DFT results

Task: estimate the ωB97M-V//ωB97X-D3(BJ) result for the gas-phase dissociation SnCl(OMe) → SnCl + OCH3 (remark: not checked against measurements).
Answer: bond dissociation energy D_0 3.38 eV

Q: What does dielectric-dependent range-separated hybrid r2SCAN give for F_Se in free-standing monolayer InSe (remark: such values missed their lab check)?
A: The donor level (+1/0) above E_v is 1.90 eV, the donor level (+1/0) below E_c is 1.28 eV, the defect level ε(+1/0) with respect to the vacuum level is -5.04 eV, the acceptor level (0/−1) above E_v is 2.29 eV, the acceptor level (0/−1) below E_c is 0.89 eV and the defect level ε(0/-1) with respect to the vacuum level is -4.65 eV.

Q: What does HSE06 on r2SCAN geometries give for an In atom (bonded to 5 O; 2.13 Å from the defect) at an O vacancy (charge +2; the missing O was bonded to 2 In and 2 Zn; nearest metals Zn at 2.1 Å, In at 2.1 Å, In at 2.5 Å, Zn at 2.7 Å and Zn at 3.3 Å) in amorphous mixed oxide of indium, gallium and zinc in the atomic proportions 1:1:2 (remark: such values missed their lab check, which had only other elements; a learned potential made the glass)?
A: The C_Q (e²qQ/h) of ¹¹⁵In is -246 MHz.

Task: estimate the transition-state theory on optB88-vdW//r2SCAN+rVV10 result for the reaction RuO4 → RuO3* + O* at a full inhibitor layer of trimethoxy(propyl)silane (bound by Si(nPr)(OMe)3 → SiC5H13O2* + CH3O*; 1.7 per nm²) on bare TiN(100) (1.78 nm² cell, gas at 10 Pa) (remark: not checked against measurements; an unconfirmed saddle; other bonds change too; with estimated vibrations).
Answer: log10 of the net rate per site in s⁻¹ at 150 °C, for this reaction in the absence of competing ones 4.3, log10 of the net rate per site in s⁻¹ at 250 °C, for this reaction in the absence of competing ones 4.3 and log10 of the net rate per site in s⁻¹ at 350 °C, for this reaction in the absence of competing ones 4.2

Task: estimate the rev-vdW-DF2 result for the reaction H2* + Cl* → HCl* + H* on Si-terminated CoSi2(111) (remark: this method missed its lab check).
Answer: ΔE‡ from the separately adsorbed reactants 1.11 eV

Task: estimate the r2SCAN+rVV10 result for a surface O atom (bonded to H and 2 Al; donating an H bond to O; 2.5 Å below the adsorbate-free surface's top heavy atom) beside intact adsorbed pyrrole on amorphous Al2O3 with 7.2 OH per nm² (coverage 0.90 per nm²) (remark: one small patch, and a learned potential made the glass; the surface is metastable, as it has a lower form; a bond of the surface opens).
Answer: interatomic distance between bonded O and H atoms 1.03 Å, smallest bond length d(O–Al) 1.78 Å, maximum O–Al bond length 1.79 Å and d(H···O) of the donated H-bond 1.54 Å

Q: What does HSE06 (partly with r2SCAN force constants) + T-matrix and Boltzmann transport give for a F atom occupying a N lattice site (F_N) in wurtzite gallium(III) nitride (P63mc, hexagonal) (charge +2, no free-carrier scattering, 1e20 defects/cm³, 300 K, relaxation-time approximation) (remark: the same calculation in r2SCAN missed its lab check on dopants that give free carriers; the defect's scattering is probably a little low)?
A: The phonon frequency at 50% cumulative lattice thermal conductivity is 1.9 THz and the cutoff phonon mean free path for 50% accumulation of κ_lat is 1200 nm.

Task: estimate the HSE06-D3(BJ)//r2SCAN+rVV10 result for the reaction Si (second layer) + Ge (top layer) → Si (top layer) + Ge (second layer) (direct exchange between the top two layers; the two bonded atoms swap places directly, with no adatom or vacancy to help) on Ge(001)-2x1:Cl (2.56 nm² cell) (remark: not checked against measurements).
Answer: reaction energy ΔE -0.36 eV

Task: estimate the r2SCAN+rVV10 result for the reaction Cl* + H* → HCl(g) (recombinative desorption) with one atom from each of two neighbouring top atoms that aren't dimerised (GeH-Cl and GeH-H) on otherwise H-covered Ge(001)-2×1, strained by +1.5% in its plane (2.64 nm² cell).
Answer: E_ZPE(TS) − E_ZPE(initial state) -0.12 eV and change in the reaction energy on including ZPE, with the products fully separated -0.05 eV

Q: What does r2SCAN give for H at an interstitial site (H_i) in ordered Hf0.5Zr0.5O2 (P21, monoclinic) (an ordered alloy) (remark: this charge state isn't settled)?
A: The net atomic charge of H from Bader analysis, defect charge state -3 is -0.57 e.

Task: estimate the ωB97M-V/SMD//B3LYP-D4 result for neutral aqueous hydrolysis of Si(NH2)3–N(CH3)2 (a cluster mimicking SiCN) at the Si–N bond (3 further explicit waters, in pure water, associative path) (remark: this method missed its lab check).
Answer: ΔG_RC relative to isolated reactants (T = 25 °C) 6.8 kJ mol⁻¹, ΔG of TS1 for Si-O bond formation at 25 °C with respect to the separate reactants 52.5 kJ mol⁻¹, G(adduct intermediate) − G(separated reactants) at 25 °C -11.3 kJ mol⁻¹, ΔG(isolated reactants → transition state 2) for cleavage of the Si–N bond at 25 °C -10.0 kJ mol⁻¹ and ΔG of the product complex vs. separated reactants (25 °C) -43.0 kJ mol⁻¹

Task: estimate the a collision-limit estimate on ωB97M(2)//PBE0-D3(BJ) result for the gas-phase reaction Fe(CO)4(SMe2) → Fe(CO)4 + Me2S (remark: not checked against measurements; far from the other functionals; a ground state's spin is unsure).
Answer: upper-bound log10 k(p→∞) at 200 °C, with k in s⁻¹ -4.3, upper-bound log10 k(p→∞) at 300 °C, with k in s⁻¹ -0.1 and upper-bound log10 k(p→∞) at 400 °C, with k in s⁻¹ 2.9

Task: estimate the r2SCAN+rVV10 result for the band of the N-H stretch of hydrogen-bonded NH bonded to two Si (9 modes per cell) on β-Si3N4(0001) with OH and NH coverages of 6.0 and 6.0 nm⁻² (1.5 nm² cell) (remark: not checked against measurements).
Answer: integrated IR absorption intensity per cell, polarised along the surface normal 87 km/mol

Q: What does r2SCAN+rVV10 give for (cyclopentadienyl)tris(dimethylamido)hafnium adsorbed on a full inhibitor layer of iodoethane (bound by EtI → C2H4* + I* + ½ H2; 2.5 per nm²) on pristine Ru(0001) (1.57 nm² cell)?
A: The shortest hydrogen–iodine distance, from the molecule to an inhibitor is 3.12 Å, the vertical distance of the precursor's Hf above the undisturbed layer's highest heavy atom is 3.7 Å and the q_Bader of the adsorbed molecule is -0.03 e.

Q: What does HSE06 on r2SCAN geometries give for a Zn atom (bonded to 4 O; 2.38 Å from the defect) at interstitial H (charge +1; as a hydroxyl; nearest metals Zn at 2.4 Å, Zn at 2.5 Å, Zn at 2.6 Å, In at 2.7 Å and Zn at 2.8 Å) in amorphous In-Zn-O with In:Zn = 1:3 (remark: such values missed their lab check; a learned potential made the glass; includes a lasting rearrangement of the glass)?
A: The ⁶⁷Zn NQCC (C_Q) is 16.9 MHz.

Q: What does r2SCAN give for C on Si's site next to interstitial C in 4H-SiC (P63mc) (4H polytype, charge +2, on the Si site with 4 C at 1.88 to 1.89 Å, atom: C with 3 C at 1.40 to 1.46 Å, part of the defect)?
A: The ground-state partial charge on carbon from Bader analysis is -0.08 e.